1. AlH2F(ads) → AlHF(ads) + H(ads) on the Ru(0001) surface: RPBE//rev-vdW-DF2 E_a from the adsorbed reactant 0.07 eV, transition-state energy relative to the gas-phase reactant -2.86 eV
2. N_O defect in a-In-Ga-Zn-O with a cation ratio of In:Ga:Zn = 1:2:1, original O-site coordination: 1 Ga + 2 In at 1.86, 2.06 and 2.16 Å, respectively: DFT-r2SCAN (remark: a learned potential made the glass; not checked against measurements, and a related check on crystals missed; a single hole may be bound too weakly; one site in one model; may include the glass's own relaxation) correlation energy U 0.47 eV
3. 2H-WS2 (P63/mmc) with Ta on 4.17% of the W sites (7.7×10²⁰ cm⁻³), bulk layered crystal, periodic array of neutral dopants, at the undoped r2SCAN+rVV10 lattice, no spin-orbit coupling: TASK on r2SCAN+rVV10 geometries (remark: the same calculation in HSE06 missed its lab check) calculated doping-induced band gap change between the host-like band edges -0.061 eV
4. bare, unpassivated (110) GaAs, surface Ga atom (bonded to 3 As, and to Cl of the adsorbate; 0.5 Å below the adsorbate-free surface's top heavy atom) beside intact adsorbed HfCl4, adsorption density 0.74 nm⁻²: r2SCAN+rVV10 shortest Ga–As bond length 2.43 Å, longest Ga–As bond length 2.44 Å, r(Ga_surf–Cl_ads) 2.60 Å